r²SCAN on r²SCAN+rVV10 geometries gives intact adsorbed Mo(CO)6 on bare (111)-oriented iridium surface (adsorption density 0.98 nm⁻²) (remark: at best metastable, as a reacted form is lower) a Φ_(surface+adsorbate) of 5.86 eV.
RPBE//rev-vdW-DF2 predicts that the reaction NHN* → N2* + H* on Mo(111) (remark: not checked against measurements) has a ΔE_r (each adsorbed species calculated separately) of -0.56 eV.
B2GP-PLYP-D3(BJ)//ωB97X-D3(BJ) gives the gas-phase ionizing electron–HCOOH collision yielding H + O2CH⁺ + 2e with the ion in a rearranged structure (parent molecule: formic acid) (remark: this method's mean absolute error is over its lab check's limit) a thermochemical threshold at 0 K of 12.14 eV.
transition-state theory on rev-vdW-DF2//r²SCAN+rVV10 gives MoCl5 adsorbed on a full inhibitor layer of aniline (bound by aniline + OH* → C6H6N* + H2O; 4.2 per nm²) on non-crystalline HfO2 with 6.7 surface OH groups per square nanometer (at a gas pressure of 10 Pa, in a 1.19 nm² simulation cell) (remark: not checked against measurements; one patch of a glass that a learned potential made; the adsorbed precursor is ionized, so this holds only at about one per cell; with estimated vibrations) a log10 θ_eq of the intact molecule at 400 °C, neglecting reactions of -7.9.
ωB97M-V//ωB97X-D3(BJ) predicts that CH3⁻ formation by gas-phase elimination of atomic O from OCH3⁻ (parent molecule: methoxy radical) (remark: not checked against measurements) has an energy of dissociation at 0 K of 5.34 eV.
HSE predicts that Cu_Al in corundum (alumina) (q = +1, S = 1/2, approximately C1 symmetry) has a net unpaired spin on all aluminum atoms combined of 0.00 electrons, a net unpaired spin on all copper atoms combined of 0.50 electrons and a net unpaired spin on all oxygen atoms combined of 0.50 electrons.
r²SCAN gives breithauptite (nickel antimonide) an a of 3.932 Å and a unit-cell edge length c of 5.117 Å. In experiments on it, a = 3.94, c = 5.14 Å (NiAs type).
LAK on r²SCAN geometries gives a Zn atom (neighbours O at 1.89, 1.90 and 1.91 Å; nearest metal In at 3.15 Å; 2.27 Å from the defect) at an O vacancy (charge +1; the missing O was bonded to 2 In, 1 Ga and 1 Zn; nearest metals In at 2.1 Å, Zn at 2.3 Å, In at 2.6 Å, In at 3.2 Å and Ga at 3.2 Å) in amorphous In-Ga-Zn oxide (In:Ga:Zn = 5:1:3) (remark: not checked against measurements; a learned potential made the glass; it may ionize in a larger cell; the isotropic part lacks core polarization; this form is never the stable one in HSE06) an isotropic ⁶⁷Zn hyperfine coupling constant of 16.2 MHz, a zinc-67 principal hyperfine parameter A of smallest magnitude of 12.0 MHz, an intermediate-magnitude principal value of the ⁶⁷Zn hyperfine tensor of 12.8 MHz and a zinc-67 principal hyperfine parameter A of largest magnitude of 23.8 MHz.